DFT results

r2SCAN+rVV10 predicts that Zn4KAs2P (space group R-3m) has a modulus of rigidity (G) of 32 GPa and a Young's modulus of 80 GPa.

r²SCAN predicts that Mg5Al6O14 (space group P-1) has a modulus of rigidity (G) of 111 GPa and a Young's modulus of 279 GPa.

r2SCAN+U gives Pt2FeSbO8 (space group Immm) a modulus of rigidity (G) of 92 GPa and a Young's modulus of 243 GPa.

r2SCAN+rVV10 gives Be2LaN2 (space group I4/mcm) a modulus of rigidity (G) of 73 GPa and a Young's modulus of 186 GPa.

r²SCAN gives Cu21OTe16 (space group Pm) a modulus of rigidity (G) of 17 GPa and a Young's modulus of 46 GPa.

r²SCAN predicts that Ti2Re (space group I4/mmm) has a modulus of rigidity (G) of 71 GPa and a Young's modulus of 187 GPa.

r²SCAN predicts that Sn2In8O15 (space group C2/c) has a modulus of rigidity (G) of 59 GPa and a Young's modulus of 159 GPa.

r2SCAN+rVV10 gives Cd2Hg2GeS6 (space group Cc) a modulus of rigidity (G) of 19 GPa and a Young's modulus of 50 GPa.

r²SCAN predicts that NiNb2 (space group P42/mnm) has a modulus of rigidity (G) of 89 GPa and a Young's modulus of 231 GPa.

r²SCAN gives YTa7O19 (yttrium heptatantalate) (space group P-6c2) a modulus of rigidity (G) of 57 GPa and a Young's modulus of 156 GPa.

r²SCAN gives Nb4BeLi2O8 (space group R-3m) a modulus of rigidity (G) of 113 GPa and a Young's modulus of 279 GPa.

r²SCAN gives AlLa3O (space group Pm-3m) a modulus of rigidity (G) of 41 GPa and a Young's modulus of 103 GPa.

r²SCAN predicts that TiMg3O4 (space group Pm-3m) has a modulus of rigidity (G) of 119 GPa and a Young's modulus of 289 GPa.

r²SCAN predicts that Al14Zn3Ta2Ge (space group P21/m) has a modulus of rigidity (G) of 51 GPa and a Young's modulus of 132 GPa.

r²SCAN gives YAgSe2 (space group P3m1) a modulus of rigidity (G) of 14 GPa and a Young's modulus of 39 GPa.

r²SCAN gives Be4Cu (space group I4/m) a modulus of rigidity (G) of 96 GPa and a Young's modulus of 235 GPa.

r²SCAN predicts that pyrite-type GeN2 (space group Pa-3) has a modulus of rigidity (G) of 250 GPa and a Young's modulus of 574 GPa.

r²SCAN predicts that TiSc14S18 (space group C2/m) has a modulus of rigidity (G) of 59 GPa and a Young's modulus of 144 GPa.

r²SCAN predicts that InAgTi (space group F-43m) has a modulus of rigidity (G) of 36.9 GPa and a Young's modulus of 98.2 GPa.

r²SCAN predicts that AlCu3Ti (space group Cmcm) has a modulus of rigidity (G) of 63 GPa and a Young's modulus of 167 GPa.

r²SCAN predicts that Bi3SnAl2K (space group R3m) has a modulus of rigidity (G) of 17 GPa and a Young's modulus of 43 GPa.

r2SCAN+U+rVV10 gives V2O5 (vanadium(V) oxide) (space group P21/m) (spin polarisation off) a modulus of rigidity (G) of 29.4 GPa and a Young's modulus of 74.6 GPa.

r²SCAN gives rock-salt indium(III) phosphide (space group Fm-3m) a modulus of rigidity (G) of 43 GPa and a Young's modulus of 109 GPa. When InP (F-43m) is measured, the shear modulus is 33 GPa and the Young's modulus is 89 GPa.

r2SCAN+rVV10 gives Sb4O5Cl2 (space group P21/c) a modulus of rigidity (G) of 18 GPa and a Young's modulus of 48 GPa.